DFT results

In2Te2S3 [C2/m] by HSE06+D3 (remark: doubtful: the cell and its end members may not have kept one structure) => energy of mixing from In2Te5 and In2S5 in the C2/m structure -27.28 meV/atom
Ba3ZrCr2O9 [P-3m1], neutral H interstitial, 30-atom cell, from the pure elements by DFT-HSE06 (remark: doubtful: it includes the strain energy of another functional's geometry) => formation energy 2.64 eV
ilmenite-type zinc metasilicate [R-3], Co-for-Zn substitution, 1 in 8 by DFT-r2SCAN => substitution energy 1.05 eV
ZrTaSe2Te2 [P-3m1] by rev-vdW-DF2 => density of states within about 0.4 eV of the Fermi level 0.406 states/eV per atom
Ti3VC2P2 [P3m1] by DFT-r2SCAN => density of states within about 0.2 eV of the Fermi level 0.458 states/eV per atom
Ti4CoBi2 [C2/c], neutral vacant Bi site, 28-atom cell by DFT (LDA) => density of states within about 0.4 eV of the Fermi level 1.166 states/eV per atom
Cr3CN(110) [Cmcm], 10.5 Å film by DFT-PBEsol => density of states within about 0.2 eV of the Fermi level 0.917 states/eV per atom
Pt3AgCu8, (001) thin film, about 13 Å thick ({111} on the underlying cubic axes), with Ni for the outermost Cu by DFT-PBEsol => calculated band gap 0.00 eV